Computed values

Within PET-OMat-S (machine-learned potential), TaW7N8 in Fmm2 (remark: without LO-TO splitting) is found to have a highest zone-center phonon frequency of 591 cm-1.
HgZnPI in Pmm2 (+2% equibiaxial strain in (001)) was studied in PET-OMAD-S (machine-learned potential), where its energy relative to the unstrained cell equals 4.892 meV/atom and its mean in-plane stress, positive in tension equals 1.384 GPa.
Within LDA, ordered In0.75Al0.25N in R3m is found to have a calculated band gap of 0.16 eV.
Within PBE, w-BN in P63mc (-3% biaxial strain in the (0001) plane) is found to have a static dielectric constant of 6.6. In experiments on unstrained BN (cubic), the static permittivity is 7.1 (polycrystal, 298 K, hot-pressed compact of crystallites, infrared reflectivity oscillator analysis).
Within PET-OMat-S (machine-learned potential), Ta2O5 in Pmm2 (-3.6% uniaxial strain along [010]) is found to have an energy relative to the unstrained cell of 11.62 meV/atom and a uniaxial stress, positive in tension of -8.401 GPa.
Sr4GeBr4 in P-43m (lattice fixed to that of Ca4GeBr4) was studied in PET-OMat-S (machine-learned potential) (remark: without LO-TO splitting), where its highest zone-center phonon frequency equals 194 cm-1.
A two-dimensional (2D) nanosheet of PbTiCl3I3 (under an in-plane biaxial strain of -1.6%) was studied in PBEsol, where its mean distance to the nearest neighbour equals 2.569 Å, its height between the outermost atoms equals 3.001 Å, its shortest distance from Cl to its first shell of neighbours equals 2.277 Å and its longest distance from Cl to its first shell of neighbours equals 2.277 Å.
Within LDA, a sheet of InB2N3 (+1.5% uniaxial strain in its plane, at right angles to a shortest lattice vector) is found to have an ionization energy of 5.53 eV.
Cd3BiAs in Cmme was studied in PET-MAD-S 1.6 (machine-learned potential) (remark: doubtful: it relaxed to a cell whose proportions differ from the given one's by over 8%), where its lowest optical phonon at the zone centre (negative if imaginary) equals -51.17 cm⁻¹.
FePtNi2 in P3m1 was studied in RPBE, where its net magnetic moment equals 1.12 μB/atom.
magnesium germanium nitride (MgGeN2) in R3m was studied in r²SCAN, where its lowest optical phonon at the zone centre (negative if imaginary) equals 164.6 cm⁻¹.
zirconium orthogermanate (ZrGeO4) in P2/c was studied in rigid-ion Morse (force field), where its bulk modulus equals 205 GPa. As measured, ZrGeO4 (I41/a) has a bulk modulus of 238 GPa.
CSiO4 in I-4 was studied in PBE (remark: without LO-TO splitting), where its highest zone-center phonon frequency equals 1072 cm-1.
HfZr2N3 in P63/mmc was studied in WC, where its density of states within about 0.4 eV of the Fermi level equals 0.261 states/eV per atom.
Within r²SCAN, SnSi3O8 in P2/m (-1.5% uniaxial strain along [001]) is found to have a mean electron effective mass of 0.44 m_e.
Ag3Cu3Sn2 in Pmm2 (+1.5% biaxial strain in (001), no Poisson relaxation) was studied in revPBE+D3(BJ), where its calculated band gap equals 0.00 eV.